Computed values

Crystal & Case & Method & Remark & Result \\
\hline
Si(100)-(2×1), with one H on each dimer atom & band of the symmetric C-H stretch of CH3 bonded to O (2 modes per cell) at the reacting site after the step Si-H* + Si(nPr)(OMe)3 → Si-Si(nPr)(OMe)2* + MeOH, 1.2 nm² cell & DFT-PBEsol & not checked against measurements; the product may have lower forms & per-cell infrared absorption intensity for light polarized normal to the surface 33 km/mol \\
hydroxylated (101) face of α-cristobalite SiO$_{2}$ with 4.9 OH nm⁻² present as single silanols & band of the twist of CH2 bonded to two C (one mode per cell) at the reacting site after the step O-H* + Si(nPr)Cl3 → O-Si(nPr)Cl2* + HCl, 1.6 nm² cell & DFT-PBEsol & not checked against measurements; the product may have lower forms & per-cell infrared absorption intensity for light polarized normal to the surface 0.0 km/mol \\
aminated monoclinic HfO2(001), with 3.8 bridging NH2 and 3.8 bridging OH per nm² & band of the antisymmetric N-H stretch of NH2 bonded to two Hf (4 modes per cell), 1.1 nm² cell & DFT-PBEsol & not checked against measurements; rough, from few k-points & per-cell infrared absorption intensity summed over x and y in the surface plane 16 km/mol \\
AlN(10$\bar{1}$0) surface with each top-layer Al capped by one NH$_{2}$ and each top-layer N by one H & band of the antisymmetric N-H stretch of weakly hydrogen-bonded NH2 bonded to Al (one mode per cell) at the reacting site after the step N-H* + Hf(NMe2)4 → N-Hf(NMe2)3* + HNMe2, 0.9 nm² cell & rev-vdW-DF2 & not checked against measurements; the product may have lower forms & per-cell infrared absorption intensity for light polarized normal to the surface 0.2 km/mol \\